Simulation summary

## low-density non-crystalline InGaZnO4 (mass density 4.75 g/cm³), Ga atom (neighbours O at 1.82, 1.84 and 1.88 Å; H at 1.73 Å; nearest metal Zn at 2.96 Å; 1.7 Å from the defect) at an O vacancy holding one H (charge +1; as H on metal; the missing O was bonded to 2 Ga and 1 Zn; nearest metals Ga at 1.7 Å, Ga at 1.9 Å, Zn at 2.3 Å, Ga at 3.6 Å and In at 3.8 Å)
r2SCAN ΔSCF results
remark: not checked against measurements; a learned potential made the glass; without the cell's charged background, about 0.2 eV higher per unit of positive charge
XPS chemical shift ΔEb of the Ga 2p level relative to its mean in the defect-free film: 0.57 eV